{"formula": "Al2O3", "case": "recoiling Al atom, corundum structure, bonded to 6 O, 190-atom cell at 0 K, kicked along [0.05 0.95 -1 -0.04], 38° from pointing at a bonded neighbour, on a line that passes 0.8 Å from the O atom 4.3 Å ahead", "xc": "r2SCAN molecular dynamics", "remark": "this method missed its lab check in oxides", "displacement threshold Td for residual damage of any type [eV]": 16.4, "TDE for Frenkel pair production (PKA or any other atom) [eV]": 16.4}
{"formula": "trisilicon tetranitride", "case": "N primary knock-on atom (PKA), β phase of Si3N4, site on a 3-fold axis coordinated by 3 Si, 182 atoms, T = 0 K, knock-on tilted about 3° from [0001] and at 87° to a bond vector from the site, aimed 0.1 Å wide of the N atom 2.9 Å ahead", "xc": "r2SCAN molecular dynamics", "remark": "not checked against measurements", "displacement threshold Td for residual damage of any type [eV]": 16.4, "TDE for Frenkel pair production (PKA or any other atom) [eV]": 16.4}
{"formula": "disilicon dinitride oxide", "case": "O primary knock-on atom (PKA), sinoite structure, c < b < a, PKA bonded to 2 Si, 200-atom supercell, 0 K, recoil along [0.34 -0.12 -1], 70° from the direction to a bonded neighbor, impact parameter 0.9 Å with the N atom 3.4 Å ahead", "xc": "r2SCAN molecular dynamics", "remark": "this method missed its lab check in oxides", "displacement threshold Td for residual damage of any type [eV]": 10.4, "TDE for Frenkel pair production (PKA or any other atom) [eV]": 10.4}
{"formula": "magnesium monoxide", "sg": "Fm-3m", "case": "O primary knock-on atom (PKA), primary knock-on atom with 6 bonds to magnesium, 0 K simulation cell of 184 atoms, launched roughly 3° off [100] and 3° from head-on toward a bonded neighbor, launch line passing 0.1 Å from the magnesium atom 2.1 Å ahead", "xc": "PBEsol molecular dynamics", "remark": "the same calculation in r2SCAN missed its lab check in oxides", "displacement threshold Td for residual damage of any type [eV]": 93.0}
{"formula": "aluminium nitride", "sg": "P63mc", "case": "N primary knock-on atom (PKA), WZ, 4 bonds to Al, 192-atom cell, 0 K, knock-on ≈3° off [0001], 69° from head-on with a bonded atom, impact parameter b = 0.2 Å to Al 3.1 Å ahead", "xc": "r2SCAN molecular dynamics", "remark": "not checked against measurements", "displacement threshold Td for residual damage of any type [eV]": 70.8, "TDE for Frenkel pair production (PKA or any other atom) [eV]": 70.8}
{"formula": "ordered Si0.5Ge0.5", "sg": "F-43m", "case": "Ge primary knock-on atom (PKA), [0.32 -0.48 1] recoil in a 144-atom cell at 0 K, 4-fold Si coordination, launched 26° from the vector to a bonded neighbour, initial line of flight passing 1.1 Å from the Si atom 2.2 Å ahead", "xc": "r2SCAN molecular dynamics", "remark": "not checked against measurements", "displacement threshold Td for residual damage of any type [eV]": 16.4, "TDE for Frenkel pair production (PKA or any other atom) [eV]": 16.4}
{"formula": "GaAs", "sg": "F-43m", "case": "recoiling As atom, bonded to 4 Ga, 144-atom cell at 0 K, kicked about 3° off [111], 68° from pointing at a bonded neighbour, on a line that passes 2.1 Å from the Ga atom 4.2 Å ahead", "xc": "r2SCAN molecular dynamics", "remark": "not checked against measurements", "displacement threshold Td for residual damage of any type [eV]": 11.4, "TDE for Frenkel pair production (PKA or any other atom) [eV]": 11.4}
{"formula": "germanium", "sg": "Fd-3m", "case": "Ge primary knock-on atom (PKA), [-1 -0.48 0.9] recoil in a 144-atom cell at 0 K, 4-fold Ge coordination, launched 16° from the vector to a bonded neighbour, initial line of flight passing 0.7 Å from the Ge atom 2.4 Å ahead", "xc": "r2SCAN molecular dynamics", "remark": "not checked against measurements", "displacement threshold Td for residual damage of any type [eV]": 12.5, "TDE for Frenkel pair production (PKA or any other atom) [eV]": 12.5}